First-principles data

crystal; space group; case; functional; remark; result
InGa3Al4As8; Pm; neutral As vacancy (site 6 of 8), 64-atom cell, from the pure elements; r²SCAN; -; defect formation energy 4.59 eV
(1 0 0) TiIn3 surface; I4/mmm, No. 139; d_slab = 4.2 Å; r²SCAN; -; specific surface energy 1.04 J/m2
L12 TiPt3; -; Ta_Ti, site fraction 1/8; MS-B86bl; -; average DOS within approximately ±0.4 eV of the Fermi level 0.779 states/eV per atom
TiCoGe2; P4/nmm; neutral Ti vacancy, 32-atom cell, from the pure elements; r²SCAN+SOC; doubtful: it includes the strain energy of another functional's geometry; defect formation energy 2.89 eV
MgCd3HgSeTe4; P1, No. 1; -; r²SCAN; -; K0 42 GPa
Au3Ag; I4/mmm; (100) surface, 8.1 Å film; HSE; doubtful; average DOS within approximately ±0.2 eV of the Fermi level 0.274 states/eV per atom
(1 0 0) ZrNi5B2 surface; Immm, No. 71; d_slab = 8.4 Å; r²SCAN; -; specific surface energy 2.64 J/m2
Ta2NbCr5N4; P4mm, No. 99; V_N^0 (next to 1 Cr, 4 Nb and 1 Ta), 48-atom supercell, elemental reference states; GGA-PBEsol; doubtful; defect formation energy 2.72 eV